Calculated properties

Formula, System, Theory, Remark, Stretching force constant between copper and each of its 3 nearest carbon atoms [eV/Å²], Cu–C stretching force constant for the 4th nearest C atom [eV/Å²]
4H-silicon carbide, "Cu on the Si site, polytype 4H, h site of the Si sublattice, defect charge -2, spin moment 1 μ_B", PBEsol, "rough, as its electronic state depends on the k-points; sensitive to a small gap between the defect's levels", 5.6, 5.3